Task: estimate the PBEsol result for As1 Mg1 P1 Sn1 (I2<sub>1</sub>2<sub>1</sub>2<sub>1</sub>).
Answer: bulk modulus 55 GPa

Q: What does PBEsol give for B1 Ga3 In2 Sb6 (Pmm2)?
A: The density of states within about 0.4 eV of the Fermi level is 0.101 states/eV per atom, the shear modulus (Hill average) is 26.31 GPa, the Young's modulus (Hill average) is 67.72 GPa, the Poisson's ratio (Hill average) is 0.287, the Vickers hardness (empirical estimate) is 3.973 GPa and the longitudinal speed of sound in a polycrystal is 3.915 km/s.

Task: estimate the optB88-vdW result for La2 Na1 Nb1 O6 (R3).
Answer: calculated band gap 3.51 eV

Task: estimate the PBEsol result for AgH3NBr (P21/m).
Answer: mean electronic relative permittivity 3.828 and long-wavelength refractive index (mean over directions) 1.957